Within PET-OMAD-S (machine-learned potential), SnSi$_5$C$_6$ [#146] is found to have an atomic volume of 11.2 Å^3/atom.
SnCaS$_2$ [#129] (started as Pmn21) was studied in GGA-PBEsol, where its atomic volume equals 23.3 Å^3/atom.
GaAlSc$_5$N$_7$ [#160] was studied in r²SCAN, where its atomic volume equals 10.7 Å^3/atom.
Within GGA-PBEsol, Ge$_2$SeTe [#8] (+1.5% biaxial strain in the (001) plane) is found to have an atomic volume of 24.4 Å^3/atom.
Sb$_6$SeS$_5$ [#1] was studied in rev-vdW-DF2, where its atomic volume equals 26.8 Å^3/atom.
Within SevenNet-l3i5 (machine-learned potential), V$_3$CuO$_8$ [#12] (-0.5% biaxial strain in the (010) plane) is found to have an atomic volume of 12.8 Å^3/atom.
Al$_4$GaBP$_6$ [#156] was studied in LAK, where its atomic volume equals 19.4 Å^3/atom.
Zr$_4$SiN$_5$ [#166] was studied in GGA-PBEsol, where its atomic volume equals 11.0 Å^3/atom.
Within HSE, Mo$_5$Ni [#65] is found to have an atomic volume of 14.8 Å^3/atom.
Cu$_3$Cr [#139] was studied in HSE, where its atomic volume equals 13.1 Å^3/atom.
SnTiO$_4$ [#119] was studied in MACE-MPA-0 (machine-learned potential), where its atomic volume equals 13.0 Å^3/atom.
Within GGA-PBEsol, Zn$_2$Hg$_3$Mg$_2$Te$_7$ [#160] (-0.75% biaxial strain in the (10-10) plane) is found to have an atomic volume of 32.1 Å^3/atom.
Within r²SCAN, Sr4Au3Sn [Pmm2] is found to have an atomic volume of 30.9 Å^3/atom.
Within GGA-PBEsol, Sc2PdRh [P4/mmm] is found to have an atomic volume of 16.8 Å^3/atom.
Mo$_7$Ti [#123] was studied in EAM (force field), where its atomic volume equals 15.8 Å^3/atom.
Hg$_2$Cd$_2$SeTe$_3$ [#38] was studied in r²SCAN, where its atomic volume equals 33.9 Å^3/atom.
Within HSE, In$_5$CuNi$_2$ [#44] (at 4 GPa) is found to have an atomic volume of 18.6 Å^3/atom.
Within r²SCAN, WMoRb$_2$Cl$_{12}$ [#166] is found to have an atomic volume of 28.1 Å^3/atom.
Within r²SCAN, LuY$_2$La$_3$O$_9$ [#156] (-2.25% biaxial strain in the (10-10) plane) is found to have an atomic volume of 14.6 Å^3/atom.
Within SevenNet-0 (machine-learned potential), Ag$_2$UGe$_2$ [#139] is found to have an atomic volume of 20.2 Å^3/atom.
Sc2W2BC2 [P1] (-1.6% biaxial strain in the (001) plane) was studied in HSE, where its atomic volume equals 12.9 Å^3/atom.
Within GGA-PBEsol, RuTa$_2$Si$_2$ [#127] is found to have an atomic volume of 14.9 Å^3/atom.
Within r2SCAN+rVV10, TaWTe$_4$ [#35] is found to have an atomic volume of 27.0 Å^3/atom.
PtNiMo$_2$ [#25] was studied in HSE, where its atomic volume equals 13.9 Å^3/atom.
Pt$_4$Sr$_3$BaTe$_4$ [#12] (-0.5% uniaxial strain along [010]) was studied in GGA-PBEsol, where its atomic volume equals 26.3 Å^3/atom.
Within SevenNet-0 (machine-learned potential), Nb$_2$Ta$_2$Ti$_2$C$_3$ [#12] (+0.75% uniaxial strain along [100]) is found to have an atomic volume of 14.0 Å^3/atom.
Al$_2$InC [#194] was studied in r²SCAN, where its atomic volume equals 14.7 Å^3/atom.
Zr$_3$HfSTe$_7$ [#156] (+1.6% biaxial strain in the (0001) plane) was studied in rev-vdW-DF2, where its atomic volume equals 29.5 Å^3/atom.
Al$_3$Cu$_2$Sc [#191] was studied in GGA-PBEsol, where its atomic volume equals 15.4 Å^3/atom.
Within vdW-DF2, Ga$_3$BN$_2$P$_2$ [#156] is found to have an atomic volume of 14.9 Å^3/atom.
Within HSE, CoMo$_5$Ta$_2$ [#47] is found to have an atomic volume of 15.6 Å^3/atom.
Within MACE-MPA-0 (machine-learned potential), Si$_3$TeO$_8$ [#5] is found to have an atomic volume of 15.5 Å^3/atom.